Simulation summary

1. α-cristobalite SiO₂(101) surface with 4.9 single silanols/nm², etch step (*O)3SiH + HF(g) → (*O)2SiHF + *OH (HF breaking the Si-O back bond), A_cell = 1.63 nm²: r2SCAN+rVV10 d(Si–F) of the new bond in the product 1.59 Å, d(O–H) of the new bond in the product 0.96 Å
2. Ga-substituted Pbca ZrO₂ (antipolar orthorhombic), Ga/(all cations) = 12.5%, compensating O vacancy site fraction = 3.12%, zero external stress, random alloy modelled by one Zr₂₈Ga₄O₆₂ SQS: PBEsol (remark: not checked against measurements; the polar phase is strongly distorted) energy above the polar orthorhombic phase (Pca2_1) 26.0 meV per formula unit
3. rutile TiO₂, (101) film strained 25% of the way to the lattice of RuO2, space group P21/c, the ideal rutile cell's axes, single domain at 0 K and fixed strain: r2SCAN+rVV10 with PBEsol's Born charges and ε∞ (remark: this method missed its lab check; undoped rutile TiO2 comes out much too soft) relative permittivity normal to the film between −1 and +1 MV/cm 265, out-of-plane polarization change ΔP_⊥ under an applied field of 1 MV/cm 23.39 μC/cm², stored energy density U (E = 1 MV/cm, out of plane) 10.12 J/cm³
4. clean gold (111) surface, ordered monolayer of the phosphonic acid C10H6F17O3P (R-PO(OH)2 → RPO3H* + ½ H2, R = 1H,1H,2H,2H-perfluorodecyl): rev-vdW-DF2 (remark: this kind of calculation missed its lab check; without the herringbone reconstruction) packing density with the lowest energy per molecule among 2.29, 2.75 and 3.43 3.43 molecules/nm²
5. ordered inverse spinel O₄SnZn₂ (space group P4₁22, No. 91), boron replacing zinc, Wyckoff 4a site, 6-fold coordinated by O, mean neighbour distance 2.13 Å: DD-RSH-CAM + a hydrogenic model with r2SCAN's band mass (remark: the host's gap may be too wide; this method missed its lab check) (+/0) charge transition level above the VBM 4.75 eV, (+/0) charge transition level below the CBM 0.03 eV
6. elementary step AlHBr* + * → AlBr* + H* on Mo(110): optB88-vdW//rev-vdW-DF2 (remark: this method puts whole depositions too far uphill; a bond is so stretched that an adsorbate may be little more than its pieces) energy of reaction with all species adsorbed separately -0.23 eV
7. freestanding (001)-oriented brookite (Pbca) TiO₂ film 6 cation layers thick, bare slab, Miller indices for a 9.2 × 5.4 × 5.1 Å cell: r2SCAN+rVV10 (remark: this method missed its lab check) cation layer 1–2 spacing change vs. bulk (layer 1 at surface, avg. of both sides) 9.1 %, cation layer 2–3 spacing change vs. bulk (layer 1 at surface, avg. of both sides) -0.5 %, cation layer 3–4 spacing change vs. bulk (layer 1 at surface, avg. of both sides) -0.2 %
8. bare Mo(110) versus bare amorphous Al2O3, initial uptake of MoCl5 after the inhibitor aniline (100 Pa; a full layer wherever it stays), P_prec = 10 Pa: transition-state theory on optB88-vdW//r2SCAN+rVV10 (no better than guessing on published processes) (remark: r2SCAN+rVV10 missed its lab check on sticking probabilities; first steps on ideal surfaces, not a film's selectivity; one patch of a glass that a learned potential made; the limits are for a further step that takes 1 s or no time; this approach missed its lab check on selectivity; uptake on bare Al2O3 may be too high) lower limit of log10 of the uptake rate on Mo(110) over that on bare Al2O3 (400 °C) -1.4, upper limit of log10 of the uptake rate on Mo(110) over that on bare Al2O3 (400 °C) 0.0